r²SCAN predicts that the P_Hf defect in baddeleyite-type HfO2 (charge state +1, P relaxed off-center) has a shortest P–O distance among the neighbors of P and of its initial site of 1.53 angstrom, a radial force constant for the shortest P–O contact (counting O atoms neighbouring P or its unrelaxed site) of 30.6 eV/Å², a phosphorus–oxygen separation (2nd–3rd closest O atoms neighbouring P or its initial position) of 1.55 angstrom, a P–O bond-stretching force constant k (2nd–3rd closest O among the neighbours of P and of its original site) of 26.3 eV/Å², a 4th shortest P···O contact distance among O atoms adjacent to P or to its initial position of 1.59 angstrom and a P–O stretching force constant for the 4th nearest O among the neighbors of P and of its initial site of 19.9 eV/Å².